Calculated properties

Pt3NiAl4 (space group R3), +1% biaxial strain in the (0001) plane, other dimensions held by PET-OMAD-S (machine-learned potential) (remark: without LO-TO splitting) -> highest Γ-point phonon frequency 347 cm^-1
Cr2 Mn1 O4 (space group C2/m, no. 12) by PBEsol -> heat of formation -1.8 eV per atom